DFT results

- an O vacancy near the interface of orthorhombic Hf0.5Zr0.5O2(100) on amorphous SiO2, 0.3 Å into the orthorhombic Hf0.5Zr0.5O2 from interface 2, at a site bonded to 1 Hf + 1 Si + 1 Zr: DFT (r2SCAN) (remark: one site in one model; the defect moves or rebonds away from this site; the same calculation in HSE06 missed its lab check) ε(+2/0) − E_VBM (orthorhombic Hf₀.₅Zr₀.₅O₂) 3.04 eV